Calculated properties

SiO2/Si(001) stack (structure 2), Si atom (bonded to 1 H at 1.46 Å, 1 O at 1.66 Å and 2 Si at 2.37 to 2.38 Å; bonded to the added H; 2.6 Å into the Si from the interface) at a regular Si-Si bond with added H and NH2 (charge 0; 0.4 Å into the Si from the interface) in a stack / HSE06 ΔSCF (remark: atoms' shifts narrowly missed their lab check; one small model of the interface; the frozen core made Si's shifts 12% too large in test molecules) / Si 2p core-level shift relative to the mean binding energy inside defect-free Si: 0.95 eV